Simulation summary

Y5V2O12 (P-1) / r²SCAN+U / density ρ: 5.07 g/cm^3 / formation energy with respect to competing phases: 10 meV/atom